We ran DFT (PBEsol) on monoclinic BaGeP2S8 in C2/m (remark: without LO-TO splitting) and found that its highest phonon wavenumber at q = 0 (without LO–TO splitting) is 587 cm⁻¹.